First-principles data

| crystal | space group | functional | frequency of the lowest Γ-point optical mode (negative values denote imaginary frequencies) [1/cm] | electron-phonon coupling strength λ | electronic mean free path ℓ at 300 K [nm] |
|---|---|---|---|---|---|
| WMoGeSi | Pmm2 | GGA-PBEsol | 98.45 | 0.241 | 11.88 |